Simulation summary

At the r2SCAN+rVV10 level, rutile TiO2 with 1 Mg_Ti and 1 V_O per 8-f.u. cell (most stable candidate in the search, 0% biaxially strained (001) layer with Cm symmetry, rutile prototype axes with b ≥ a) (remark: this method missed its lab check; r2SCAN+rVV10 missed a lab check of how strain shifts anatase's soft mode; undoped rutile TiO2 comes out much too soft) shows a soft TO mode frequency for E ∥ a of 90 cm^-1, a soft-mode wavenumber along b of 90 cm^-1, a c-axis soft-mode frequency of 116 cm^-1, a relative contribution of the soft mode to the lattice dielectric constant along a of 0.12, a relative contribution of the soft mode to the lattice dielectric constant along b of 0.12 and a c-axis soft-mode contribution normalized to the c-axis ionic dielectric constant of 0.32. According to GGA-PBEsol, rutile TiO2 with 2 Al_Ti and 1 V_O per 16-f.u. cell (lowest-energy config. found, (110) film strained to match SnO2, s.g. P1, ideal rutile axes a ≤ b) (remark: the same calculation in r2SCAN+rVV10 missed its lab check; the rutile cell can't hold a distortion that may lower it; for one orientation of the dopants; the cell is polar, so this may be a frozen ferroelectric's response; r2SCAN+rVV10 missed a lab check of how strain shifts anatase's soft mode; undoped rutile TiO2 comes out much too soft) has a soft TO mode frequency for E ∥ a of 95 cm^-1, a soft-mode wavenumber along b of 95 cm^-1, a c-axis soft-mode frequency of 58 cm^-1, a relative contribution of the soft mode to the lattice dielectric constant along a of 0.16, a relative contribution of the soft mode to the lattice dielectric constant along b of 0.10 and a c-axis soft-mode contribution normalized to the c-axis ionic dielectric constant of 0.27. According to GGA-PBEsol, a (110) superlattice of rutile TiO2 and SnO2 (2 and 2 cation planes in turn, stress-free, space group P-1, the ideal rutile cell's axes a ≤ b) (remark: the same calculation in r2SCAN+rVV10 missed its lab check; undoped rutile TiO2 comes out much too soft) has a soft TO mode frequency for E ∥ a of 216 cm^-1, a soft-mode wavenumber along b of 216 cm^-1, a c-axis soft-mode frequency of 81 cm^-1, a relative contribution of the soft mode to the lattice dielectric constant along a of 0.28, a relative contribution of the soft mode to the lattice dielectric constant along b of 0.41 and a c-axis soft-mode contribution normalized to the c-axis ionic dielectric constant of 0.35. At the r2SCAN+rVV10 level, Zr-alloyed SrTiO3 perovskite with 1 Zr on the Ti sublattice per 4 formula units ((001) layer biaxially strained by -3%, P4 space group, pseudocubic a axis no longer than b) (remark: this method missed its lab check; for one orientation of the dopants; the cell is polar, so this may be a frozen ferroelectric's response; r2SCAN+rVV10 missed a lab check of how strain shifts anatase's soft mode; omits the quantum motion that keeps real SrTiO3 non-polar) shows a soft TO mode frequency for E ∥ a of 146 cm^-1, a soft-mode wavenumber along b of 146 cm^-1, a c-axis soft-mode frequency of 161 cm^-1, a relative contribution of the soft mode to the lattice dielectric constant along a of 0.23, a relative contribution of the soft mode to the lattice dielectric constant along b of 0.23 and a c-axis soft-mode contribution normalized to the c-axis ionic dielectric constant of 0.41.